r2SCAN+rVV10 predicts that monoclinic AuSrTe<sub>3</sub>V [No. 11] has a plasma frequency ω<sub>p</sub> of 1.22 eV, a Fermi velocity v<sub>F</sub> (rms) of 1.63 ×10⁵ m/s, a ρλ of 59.2 ×10⁻¹⁶ Ω m², a ħω_p,min of 0.86 eV, a maximum plasma energy ħω_p of 1.57 eV and a ρλ along the most favorable axis of 39.4 ×10⁻¹⁶ Ω m².